orthorhombic NiLiPO4 (space group Cmcm, no. 63) was studied in r2SCAN+U, where its vibrational free energy (50 K) equals 89 meV/atom, its vibrational free energy (100 K) equals 88 meV/atom, its vibrational free energy (200 K) equals 82 meV/atom, its vibrational free energy (298 K) equals 70 meV/atom, its vibrational free energy (600 K) equals 1 meV/atom and its vibrational free energy (1000 K) equals -143 meV/atom.
Within r²SCAN, monoclinic MoYN3 (space group C2/c, no. 15) is found to have a strongest infrared line of 709 cm-1, a strongest infrared line's intensity of 3082 km/mol, a total infrared intensity of 9556 km/mol and a highest polar longitudinal frequency of 1012 cm-1.
MgZnFe4O8 (space group R3m) was studied in r2SCAN+U, where its energy of formation equals -1.90 eV/atom.
N-type carriers in monoclinic LaCO (space group C2/m, no. 12) was studied in HSE06 + SOC, where its highest power factor over relaxation time (300 K) equals 13 ×10¹⁰ W/(m K² s), its highest power factor over relaxation time (600 K) equals 28 ×10¹⁰ W/(m K² s) and its highest power factor over relaxation time (900 K) equals 44 ×10¹⁰ W/(m K² s).